* CrGaTeO6 (P4_2nm): r2SCAN meta-GGA magnetic moment 0.00 μB/atom
* Ru2Ca2O7 (Fd-3m): r2SCAN meta-GGA magnetic moment 0.00 μB/atom
* Ir2Ru3Ca2B4 (Fmmm): r2SCAN meta-GGA magnetic moment 0.00 μB/atom
* La2W2O9 (P21/c): r2SCAN meta-GGA magnetic moment 0.00 μB/atom
* Mo2TeSe3 (P3m1): r²SCAN+rVV10 magnetic moment 0.00 μB/atom
* Ti2Ge3 (Cmce): r2SCAN meta-GGA magnetic moment 0.00 μB/atom
* Al3FeSr2O8 (P2_1): r²SCAN+U (remark: the magnetic order is undecided) magnetic moment 0.00 μB/atom
* Al8Fe4Tb (I4/mmm): r2SCAN meta-GGA (remark: 4f moments left out) magnetic moment 0.54 μB/atom
* orthorhombic lanthanum scandium oxide (Pnma): HSE06 hybrid DFT magnetic moment 0.00 μB/atom
* barium zinc oxide (P3_121): PBE0 magnetic moment 0.00 μB/atom
* ZrY8N6 (R-3): r2SCAN meta-GGA magnetic moment 0.00 μB/atom
* MgScAlO4 (Imma): HSE06 hybrid DFT magnetic moment 0.00 μB/atom
* Th2Ta3Si4 (P21/c): r2SCAN meta-GGA magnetic moment 0.00 μB/atom
* Sr2ScSbO6 (P21/c): HSE06 hybrid DFT magnetic moment 0.00 μB/atom
* Cs4Sn2Te7 (C2/c): r²SCAN+rVV10 magnetic moment 0.00 μB/atom
* Sn3Sr (R-3m): r2SCAN meta-GGA magnetic moment 0.00 μB/atom
* ZrY2O5 (C2/c): r2SCAN meta-GGA magnetic moment 0.00 μB/atom
* AlCa3 (P6_3/m): r2SCAN meta-GGA magnetic moment 0.00 μB/atom
* Ga3Ti3C (Fd-3m): r2SCAN meta-GGA magnetic moment 0.00 μB/atom
* LaGeH (Pnma): r2SCAN meta-GGA magnetic moment 0.00 μB/atom
* Nb2MnB2 (P4/mbm): r2SCAN meta-GGA magnetic moment 0.00 μB/atom
* ZnSrGe2 (Cmcm): r2SCAN meta-GGA magnetic moment 0.00 μB/atom
* Ga5V2 (P4/mbm): r2SCAN meta-GGA magnetic moment 0.00 μB/atom
* ZnNiF6 (R-3): r2SCAN meta-GGA magnetic moment 0.00 μB/atom